According to PBEsol, ordered Hf0.5Zr0.5Ta0.75Nb0.25Sn in No. 5 has a formation energy from the elements of -0.36 eV/atom.
At the SevenNet-0 (machine-learned potential) level, TaTi3Mn8Al4 in Pm-3m shows a formation energy from the elements of -0.37 eV/atom.